r2SCAN+rVV10 run on α-cristobalite SiO2(101) with 4.9 single silanols per nm², band of the bend of OH bonded to Ta (mixed with the motion of the slab's own bonds; the 2nd highest in wavenumber of 3 such; 3 modes per cell) at the reacting site before the step Ta-O-H* + HfCl4 → Ta-O-HfCl3* + HCl (earlier: TaCl5 binds at O-H and loses Cl as HCl, then H2O replaces the grafted group's Cl with OH, releasing HCl (four times)), 1.6 nm² cell (remark: not checked against measurements; less sure, as it couples to atoms that were held) finished: IR intensity per cell with the field normal to the surface = 60 km/mol
ωB97X-D3(BJ) run on vapor-phase reaction of (acetylacetonato)(1,5-cyclooctadiene)iridium with SiH2Cl2 yielding IrH(SiHCl2)(acac)(cod), acac: acetylacetonate, cod: 1,5-cyclooctadiene finished: Ir Hirshfeld charge (product) = 0.17 e
DD-PBE0 on HSE06 geometries run on cubic boron nitride, Si_B, charge 0, spin 1/2, about C3v symmetry, nucleus: N with 3 B at 1.58 Å and 1 Si at 1.69 Å, 1.69 Å from the atom with the most spin (remark: this charge is never the stable one; the cell is far too small for this state) finished: isotropic ¹⁴N hfcc = 25.1 MHz, axial part b of the ¹⁴N hyperfine interaction (A∥ = a_iso + 2b) = 0.06 MHz, e²Qq/h (¹⁴N) = -0.65 MHz, Voronoi spin population of the atom = 0.008 electrons
optB88-vdW//rev-vdW-DF2 run on CH3CH(CH3)NCHCH3 adsorbed on the Al/Cu-terminated (101) surface of θ-CuAl2 (remark: the same calculation in rev-vdW-DF2 missed its lab check) finished: adsorption energy E_ads (negative = bound) = -1.41 eV, reaction energy to form it from the gases CH4, NH3 and H2 = 3.07 eV
rev-vdW-DF2 run on Rh(CH2CHCH2)3 adsorbed on Rh(111) precovered with 3.8 I per nm², 1.57 nm² cell (remark: this method missed its lab check on clean surfaces; it may split as it lands; it binds differently on the clean surface) finished: adsorption energy difference from the bare surface (positive if weaker) = 0.71 eV
r2SCAN + harmonic transition-state theory run on hexagonal niobium diboride [P6/mmm], diffusion of interstitial hydrogen, tunneling neglected, fastest direction, which lies in the (001) plane, at 1 bar H2, assuming a dilute solution and no compound formation (remark: not checked against measurements; the real crystal is probably full of vacancies, unlike this ideal one) finished: log10 permeability in atoms/(m·s) at 100 °C = -18.8, log10 permeability in atoms/(m·s) at 400 °C = -2.0, log10 permeability in atoms/(m·s) at 800 °C = 5.8
r2SCAN meta-GGA run on In-Ga-O in the amorphous phase (In:Ga at. ratio 1:2), Ga atom (neighbours O at 1.83, 1.88 and 1.91 Å; H at 1.52 Å; nearest metal Ga at 3.09 Å; 1.52 Å from the defect) at interstitial H (charge -1; as H on metal; nearest metals Ga at 1.5 Å, Ga at 2.8 Å, Ga at 3.0 Å, Ga at 3.3 Å and In at 3.4 Å) (remark: such values missed their lab check; a learned potential made the glass; usually not the lowest form at this charge) finished: ⁷¹Ga quadrupole coupling C_Q (eQV_zz/h) = -35.4 MHz, η (EFG) = 0.55
r2SCAN on HSE06 geometries run on monoclinic gallium oxide, Sb_Ga, charge +1, spin 1/2, on the Ga site with 6 O at a mean 2.00 Å, about Cs symmetry, nucleus: Sb with 6 O at 2.05 to 2.17 Å, part of the defect and with the most spin (remark: this charge is never the stable one) finished: electric quadrupole coupling eQV_zz/h of the antimony-121 nucleus = -42.5 MHz, Voronoi spin population of the atom = 0.258 electrons
r2SCAN+rVV10 run on an SnS-type monolayer of SiGeTe2 (Si and Te above, Ge and Te below), relaxed from a polar start (remark: not checked against measurements; another form is lower than the polar one) finished: lattice parameter in the armchair direction = 4.389 Å, unit-cell length along the zig-zag direction = 4.122 Å, separation of the two outermost atomic planes = 2.89 Å, polar cation displacement along the armchair direction = 0.355 Å, change in electrostatic potential from the vacuum below to the vacuum above = -0.188 V
r2SCAN+rVV10 run on I-doped 2H-MoS2 (P63/mmc) with 1% of S sites substituted (3.7×10²⁰ cm⁻³), bulk layered host, neutral dopants in periodic supercell geometry, lattice parameters held at undoped r2SCAN+rVV10 values, site sym. 3m (remark: not checked against measurements) finished: mean bond distance between the iodine atom and its first neighbours = 2.757 Å, I offset from the regular lattice position = 0.44 Å, total moment μ_tot per dopant = 0.86 μB, mean radius R_1 of the replaced atom's first coordination shell in the dopant-free host = 2.405 Å
r2SCAN meta-GGA run on cubic rhodium aluminide [Pm-3m], manganese diffusion via vacancies, substitutional on the Al site, paired with V_Al (remark: this method missed its lab check) finished: Q at fixed vacancy concentration = 2.68 eV
HISS run on defect complex of an oxygen vacancy and an added hydrogen atom near the a-HfO2/a-Al2O3 heterointerface, within non-crystalline Al2O3, 0.1 Å from interface no. 1 (remark: one site in one model; a metastable level in HSE06; the same calculation in HSE06 missed its lab check) finished: (0/-1) charge transition level above the VBM of amorphous HfO2 = 5.21 eV
r2SCAN+rVV10 run on hydroxylated (0001) surface of α-Al2O3 at a bridging OH coverage of 15.3 nm⁻², band of the symmetric C-H stretch of CH3 bonded to Si (3 modes per cell) at the reacting site before the step O-SiMe3* + TiCl4 → O-TiCl3* + SiMe3Cl (earlier: SiMe3(NMe2) binds at O-H and loses NMe2 as HNMe2), 1.4 nm² per periodic cell finished: mean bond distance of the stretching bonds = 1.095 Å, Cartesian force constant of the bonded pair projected onto the bond axis = 29.8 eV/Å²
DD-r2SCAN run on monoclinic zirconia [P2_1/c], C_O, at the O site with 3 Zr neighbors (average distance 2.09 Å), spin moment 1 μB in the +5 charge state and 0 μB in the +4 charge state, with the +4 charge state in a metastable structure (remark: it has rearranged away from the named sites; one charge is never the lowest (negative U); the host also self-traps holes; such values missed their lab check) finished: emission FWHM at 0 K for hole capture in charge state +4 = 0.66 eV
binary-encounter-Bethe (BEB) theory on G0W0 levels//ωB97X-D3(BJ) run on gaseous SiHMe, name: hydrido(methyl)silicon (remark: not checked against measurements) finished: total electron-impact ionization cross section Q_ion(10 eV) = 0.314 Å², total electron-impact ionization cross section Q_ion(12 eV) = 0.890 Å², total electron-impact ionization cross section Q_ion(15 eV) = 1.93 Å², total electron-impact ionization cross section Q_ion(20 eV) = 3.86 Å², total electron-impact ionization cross section Q_ion(30 eV) = 6.23 Å², total electron-impact ionization cross section Q_ion(50 eV) = 7.66 Å²
r2SCAN meta-GGA run on In-Zn-O in the amorphous phase (In:Zn at. ratio 1:3), O atom (bonded to 1 In and 3 Zn; 2.97 Å from the defect) at an O vacancy (charge 0; the missing O was bonded to 1 In and 3 Zn; nearest metals In at 1.7 Å, Zn at 1.8 Å, Zn at 2.1 Å, Zn at 2.5 Å and In at 3.3 Å) (remark: not checked against measurements; a learned potential made the glass; it may ionize in a larger cell; with the core hole its sign may differ) finished: ΔE_B(O 1s, initial state) with respect to the pristine-film O average = 0.16 eV, initial-state O 1s core-level binding energy shift relative to the same atom in the defect-free structure = 0.24 eV